Computed values

We ran PET-OMat-S (machine-learned potential) on Ca4As2HBr (No. 160) (R3m atomic arrangement with 20% mixed pairs) and found that its ΔE relative to the R-3m ordered structure (40% unlike pairs) is 116.9 meV atom⁻¹.